With rev-vdW-DF2, we obtain for the elementary step *HCl → *Cl + *H on the Al/Ir-terminated (110) surface of IrAl (remark: the saddle is mainly another motion than the bond's breaking) a d$_{TS}$(Cl-H), breaking bond of 1.35 angstrom, a modulus of the imaginary harmonic frequency of the transition structure on a rigid slab of 37 1/cm, a net Bader charge of the adsorbate at the transition state of -0.07 e and a ΔE$_{ZPE}$‡ for the forward reaction of -0.01 eV.
With rev-vdW-DF2, we obtain for the surface reaction HCl(ads) → Cl(ads) + H(ads) on Si-terminated CoSi$_2$(111) a d$_{TS}$(Cl-H), breaking bond of 1.49 angstrom, a modulus of the imaginary harmonic frequency of the transition structure on a rigid slab of 532 1/cm, a net Bader charge of the adsorbate at the transition state of -0.21 e and a ΔE$_{ZPE}$‡ for the forward reaction of -0.09 eV.
Calculations on the reaction HCl* + O* → OH* + Cl* on Si-terminated MnP-type RhSi(011) (axes b < a < c) with rev-vdW-DF2 yield a d$_{TS}$(Cl-H), breaking bond of 1.32 angstrom, a forming H-O bond distance at the TS of 2.75 angstrom, a modulus of the imaginary harmonic frequency of the transition structure on a rigid slab of 168 1/cm, a net Bader charge of the adsorbate at the transition state of -1.34 e and a ΔE$_{ZPE}$‡ for the forward reaction of 0.00 eV.
Calculations on the dissociation of adsorbed HCl into adsorbed Cl and H on the Al-terminated γ-TiAl(110) surface with rev-vdW-DF2 yield a d$_{TS}$(Cl-H), breaking bond of 1.45 angstrom, a modulus of the imaginary harmonic frequency of the transition structure on a rigid slab of 173 1/cm, a net Bader charge of the adsorbate at the transition state of -0.35 e and a ΔE$_{ZPE}$‡ for the forward reaction of -0.06 eV.
With rev-vdW-DF2, we obtain for the reaction HCl* → Cl* + H* on Si-terminated tetragonal MoSi2(112) precovered with 4.8 Si per nm² (in-plane cell area 1.24 nm²) a d$_{TS}$(Cl-H), breaking bond of 1.37 angstrom, a modulus of the imaginary harmonic frequency of the transition structure on a rigid slab of 31 1/cm, a net Bader charge of the adsorbate at the transition state of -0.11 e and a ΔE$_{ZPE}$‡ for the forward reaction of -0.01 eV.
With rev-vdW-DF2, we obtain for the elementary step HCl(ads) + O(ads) → OH(ads) + Cl(ads) on Ir(111) a d$_{TS}$(Cl-H), breaking bond of 1.38 angstrom, a forming H-O bond distance at the TS of 1.60 angstrom, a modulus of the imaginary harmonic frequency of the transition structure on a rigid slab of 203 1/cm, a net Bader charge of the adsorbate at the transition state of -0.73 e and a ΔE$_{ZPE}$‡ for the forward reaction of -0.01 eV.
Calculations on HCl* dissociation into Cl* and H* on I-covered Rh(111) (6.0 I atoms nm⁻²) (in-plane cell area 1.01 nm²) with rev-vdW-DF2 yield a d$_{TS}$(Cl-H), breaking bond of 1.42 angstrom, a modulus of the imaginary harmonic frequency of the transition structure on a rigid slab of 88 1/cm, a net Bader charge of the adsorbate at the transition state of -0.14 e and a ΔE$_{ZPE}$‡ for the forward reaction of -0.04 eV.
With rev-vdW-DF2, we obtain for the elementary step HCl(ads) + O(ads) → OH(ads) + Cl(ads) on Ru(0001) a d$_{TS}$(Cl-H), breaking bond of 1.41 angstrom, a forming H-O bond distance at the TS of 1.52 angstrom, a modulus of the imaginary harmonic frequency of the transition structure on a rigid slab of 248 1/cm, a net Bader charge of the adsorbate at the transition state of -0.90 e and a ΔE$_{ZPE}$‡ for the forward reaction of -0.03 eV.
Calculations on the reaction HCl* → Cl* + H* on Si-terminated Mo3Si(110) with rev-vdW-DF2 (remark: the saddle is mainly another motion than the bond's breaking) yield a d$_{TS}$(Cl-H), breaking bond of 1.33 angstrom, a modulus of the imaginary harmonic frequency of the transition structure on a rigid slab of 134 1/cm, a net Bader charge of the adsorbate at the transition state of -0.07 e and a ΔE$_{ZPE}$‡ for the forward reaction of -0.04 eV.
With rev-vdW-DF2, we obtain for the reaction HCl* → Cl* + H* on Si-terminated C54-TiSi2(111) precovered with 8.8 Si per nm² (in-plane cell area 1.36 nm²) a d$_{TS}$(Cl-H), breaking bond of 1.69 angstrom, a modulus of the imaginary harmonic frequency of the transition structure on a rigid slab of 669 1/cm, a net Bader charge of the adsorbate at the transition state of -0.51 e and a ΔE$_{ZPE}$‡ for the forward reaction of -0.09 eV.